tetragonal MgHgS2 (I-42d), neutral Mg-site vacancy, pure-element reservoirs, 40-atom supercell by r2SCAN meta-GGA → defect formation energy 6.2 eV